Computed values

| compound | symmetry | case | method | remark | result |
|---|---|---|---|---|---|
| germanium | - | Ti in an interstitial position (Ti_i), with the pure elements as reservoirs | rev-vdW-DF2 with HSE06 band edges | an unsure finite-size correction; a lower state may be missing; not checked against measurements | formation energy with Fermi level in mid gap 1.92 eV; most stable charge with Fermi level in mid gap 1 e |
| lone Ti atom on free-standing graphene with a triangular tetravacancy (central C and its three neighbours missing) singly H-terminated at its 6 rim sites | - | - | RPBE on r2SCAN+rVV10 geometries | not checked against measurements; leaving the opening costs more | barrier to pass through the sheet from where it lands 0.38 eV; barrier to pass through the sheet from its deepest site 0.30 eV |
| gas-phase dissociative ionization e⁻ + GeMe3(OtBu) → GeMe2(OtBu) + CH3⁺ + 2 e⁻ | - | - | r2SCAN-D4//ωB97X-D3(BJ) | not checked against measurements | thermochemical threshold energy at 0 K 13.22 eV |
| gaseous SiCpF | - | name: (cyclopentadienyl)fluorosilicon | ωB97M-V//ωB97X-D3(BJ) | - | ground-state spin multiplicity 1 |
| clean copper (111) surface | - | reaction [C4H9S]* + Hf(OiPr)4 → OiPr* + [C4H9S]Hf(OiPr)3 (Hf(OiPr)4 = tetraisopropoxohafnium) at a full inhibitor layer of butanethiol (bound by BuSH → C4H9S* + ½ H2; 6.1 per nm²), less one molecule per cell,, 1.48 nm² cell, gas at 10 Pa | transition-state theory on r2SCAN+rVV10 | not checked against measurements; a higher saddle may lie on the way; a surface atom is drawn up, over an unknown barrier; an inhibitor lifts off the surface, over an unknown barrier; from a constrained structure, not a true saddle; the separated products may be too high; the true top may be higher; with estimated vibrations | log10 of the net rate per site in s⁻¹, ignoring competing reactions (150 °C) -31.6; log10 of the net rate per site in s⁻¹, ignoring competing reactions (250 °C) -26.4; log10 of the net rate per site in s⁻¹, ignoring competing reactions (350 °C) -22.8 |
| O-site vacancy in amorphous quaternary In–Ga–Zn–O, In:Ga:Zn = 1:3:2 | - | mean over samples, Fermi level at the conduction band minimum, against ½O2 | HSE06 (relaxed in HSE06) | a learned potential made the glass; not checked against measurements | lowest formation energy plus long-range migration barrier (charge +2) 4.48 eV |
| a-HfO2/ML-MoS2 | - | O atom (bonded to 3 Hf at 1.96 to 2.19 Å; 2.3 Å from the defect's centre; 1.7 Å into the amorphous HfO2 from the interface) at an O vacancy (charge +2; 2.1 Å into the amorphous HfO2 from the interface) in a stack | HSE06 ΔSCF on HSE06+D3(BJ) geometries | atoms' shifts narrowly missed their lab check; one small model of the interface | core-level O 1s binding-energy shift (relative to the mean line inside the amorphous HfO2 without the defect) 1.03 eV |
| silicon | #227 | substitutional Sn on the Si site at the 90° Shockley partial dislocation, Burgers vector 1/6⟨112⟩, line along ⟨110⟩, glide plane (111), core structure: glide set, with the single-period reconstruction, one defect per 15.4 Å of line | dielectric-dependent r2SCAN hybrid on r2SCAN geometries | the same calculation in r2SCAN missed its lab check | binding energy to the dislocation (positive if they attract, charge 0) 0.49 eV |